Computed values

Within PET-OMat-S (machine-learned potential), FeVAs2 (P-3m1) is found to have a shear modulus (Hill average) of 55.31 GPa, a Young's modulus (Hill average) of 144.8 GPa, an elastic constant C11 of 155.7 GPa, an elastic constant C12 of 91.36 GPa, an elastic constant C13 of 122.9 GPa and an elastic constant C33 of 181.0 GPa. PtSn3S7Se (R3m) was studied in PET-OMAD-S (machine-learned potential), where its shear modulus (Hill average) equals 23.19 GPa, its Young's modulus (Hill average) equals 57.71 GPa, its elastic constant C11 equals 63.36 GPa, its elastic constant C12 equals 18.96 GPa, its elastic constant C13 equals 22.22 GPa and its elastic constant C33 equals 90.29 GPa. Within PBE, spinel Al2CdO4 is found to have a shear modulus (Hill average) of 68.22 GPa, a Young's modulus (Hill average) of 181.0 GPa, an elastic constant C11 of 225.7 GPa, an elastic constant C12 of 148.5 GPa and an elastic constant C44 of 99.82 GPa. Within MACE-MPA-0 (machine-learned potential), SnZrHfPb3O9 (P3m1) is found to have a shear modulus (Hill average) of 58.58 GPa, a Young's modulus (Hill average) of 151.8 GPa, an elastic constant C11 of 225.9 GPa, an elastic constant C12 of 91.47 GPa, an elastic constant C13 of 73.73 GPa and an elastic constant C33 of 190.3 GPa.